[WC] tetragonal ordered RbGa0.5Al0.5O2 (I-4): hole eff. mass (directional harmonic avg.) = 2.314 m₀
[DFT-PBEsol] K2PbHfTe4 (P2/m) (remark: doubtful: the gap is so narrow that the bands may be inverted): hole eff. mass (directional harmonic avg.) = 0.331 m₀
[mBEEF] tetragonal CsCaAs (P4/nmm) (remark: doubtful): hole eff. mass (directional harmonic avg.) = 3.112 m₀
[DFT (r2SCAN)] monoclinic Rb2ThAu2Se4 (C2/m) (remark: doubtful): hole eff. mass (directional harmonic avg.) = 0.402 m₀
[DFT-PBEsol] orthorhombic CsAlS2 (Ama2) (remark: doubtful): hole eff. mass (directional harmonic avg.) = 2.874 m₀
[mTASK] monoclinic CdBiS2I (C2/m): hole eff. mass (directional harmonic avg.) = 0.593 m₀
[mBEEF] tetragonal ordered CdS0.25Se0.5Te0.25 (P-4m2): hole eff. mass (directional harmonic avg.) = 0.293 m₀
[GFN1-xTB (tight binding)] triclinic Ag2HgBr2I2 (P1): hole eff. mass (directional harmonic avg.) = 0.977 m₀, G_VRH = 5.77 GPa, Hill-averaged Young's modulus = 14.92 GPa, isotropic Poisson ratio (VRH) = 0.293, longitudinal acoustic velocity (polycrystalline average) = 1.882 km s⁻¹
[DFT (r2SCAN)] monoclinic Ac3LuO4Se2 (Cm): hole eff. mass (directional harmonic avg.) = 1.134 m₀, highest phonon frequency at q = 0 for the cell used in the calculation = 465.8 cm^-1, excess enthalpy over a mechanical mixture of P-3m1 Ac2O2Se and P-3m1 Lu2O2Se = 65.85 meV/atom
[DFT-PBEsol] tetragonal Ba2SbH (P4/nmm): hole eff. mass (directional harmonic avg.) = 0.273 m₀, G_VRH = 21.49 GPa, Hill-averaged Young's modulus = 53.07 GPa, elastic modulus C11 = 63.07 GPa, elastic modulus C12 = 18.61 GPa
[rVV10] monoclinic ordered Sc2Se1.5Te1.5 (Cm): hole eff. mass (directional harmonic avg.) = 0.320 m₀
[DFT (LDA)] cubic TiMnRhSi (F-43m) (remark: doubtful: the gap is so narrow that the bands may be inverted): hole eff. mass (directional harmonic avg.) = 0.302 m₀